First-principles data

monoclinic PtSSc₄Se₂ (space group P2/m)
functional: r2SCAN
closest Pt–Sc contact distance: 2.62 Å
closest Sc–S contact distance: 2.65 Å
closest Sc–Se contact distance: 2.77 Å